Calculated properties

crystal  symmetry  system  theory  VBM depth below vacuum [eV]
CsSe4TlY2  P-6m2, hexagonal  (11-20) surface plane, slab thickness = 10.3 Å  HSE06  4.52